DFT results

| Compound | Space group | Theory | Remark | Result |
|---|---|---|---|---|
| Ca$_{30}$FeVO$_{32}$ | P4/mmm, No. 123 | Boltzmann equation in r2SCAN+U | without scattering by spins | ratio of the best direction's lattice thermal conductivity to the worst's at 300 K by the Boltzmann equation in r2SCAN+U 1.04; lattice thermal conductivity in r2SCAN+U at 300 K in the worst direction 12.5 W/(m K); mean lattice thermal conductivity at 300 K by the Boltzmann equation in r2SCAN+U 12.67 W/(m K) |
| Co$_{2}$FeO$_{4}$ | Imma, No. 74 | Boltzmann equation in r2SCAN+U | without scattering by spins | ratio of the best direction's lattice thermal conductivity to the worst's at 300 K by the Boltzmann equation in r2SCAN+U 1.05; lattice thermal conductivity in its worst direction at 300 K by the Boltzmann equation in r2SCAN+U 31.10 W/(m K); mean lattice thermal conductivity in r2SCAN+U at 300 K 31.7 W/(m K) |
| wolframite-type MnMoO$_{4}$ | - | Boltzmann equation in r2SCAN+U | without scattering by spins | ratio of the best direction's lattice thermal conductivity to the worst's at 300 K by the Boltzmann equation in r2SCAN+U 2.63; lattice thermal conductivity in its worst direction at 300 K by the Boltzmann equation in r2SCAN+U 2.71 W/(m K); mean lattice thermal conductivity at 300 K by the Boltzmann equation in r2SCAN+U 4.76 W/(m K); mean lattice thermal conductivity in r2SCAN+U at 300 K in grains of 50 nm 3.5 W/(m K) |
| Sr3ScCrO6 | R-3c | Boltzmann equation in r2SCAN+U | without scattering by spins | ratio of the best direction's lattice thermal conductivity to the worst's at 300 K by the Boltzmann equation in r2SCAN+U 2.34; lattice thermal conductivity in its worst direction at 300 K by the Boltzmann equation in r2SCAN+U 5.52 W/(m K); mean lattice thermal conductivity in r2SCAN+U at 300 K 7.98 W/(m K) |